* Cs1 Ho1 S2 [R-3m, No. 166], evaluated at temperature T = 300 K: r2SCAN+rVV10 phononic part of the thermal conductivity for heat flow along the crystallographic a axis 4.7 W/(m·K), lattice thermal conductivity along the b axis 4.7 W/(m·K), c-axis lattice thermal conductivity 3.0 W/(m·K)
* B1 Ca1 H1 O3 [P21/c, No. 14], evaluated at temperature T = 600 K: r²SCAN lattice thermal conductivity κL of an individual 100 nm crystallite along the a axis 2.5 W/(m·K), single-grain lattice thermal conductivity κl (b axis, 100 nm grain) 2.3 W/(m·K), lattice thermal conductivity κL of an individual 100 nm crystallite along the c axis 2.2 W/(m·K)
* O2 Si1 [R-3, No. 148], mobile holes (h⁺): HSE06 + SOC (remark: The holes are so heavy that they may hop rather than move in bands, which the calculation assumes) thermoelectric power at 300 K and a carrier density of 1e+18 cm⁻³ 755 μV/K, thermoelectric power at 300 K and a carrier density of 1e+19 cm⁻³ 556 μV/K, thermoelectric power at 300 K and a carrier density of 1e+20 cm⁻³ 358 μV/K, thermoelectric power at 300 K and a carrier density of 1e+21 cm⁻³ 158 μV/K
* Ba1 O4 Sr3 [Pm-3m, No. 221]: r²SCAN one-dimensional rms displacement of Ba atoms at 0 K 0.035 Å, one-dimensional rms displacement of Sr atoms at 0 K 0.041 Å, one-dimensional rms displacement of O atoms at 0 K 0.066 Å